DFT (r2SCAN) predicts that SrCaPd2As2 (P-3m1, No. 164) has a width of the hyperbolic region of 0.67 eV and an average imaginary part of the interband relative permittivity (800–2500 nm) of 8.4.